Calculated properties

lone Si adatom on an octahedrally coordinated (1T) ZrS2 monolayer | r2SCAN+rVV10 (remark: not checked against measurements; may depend on the cell and k-mesh) | adsorption energy from the free atom (negative if bound) -2.843 eV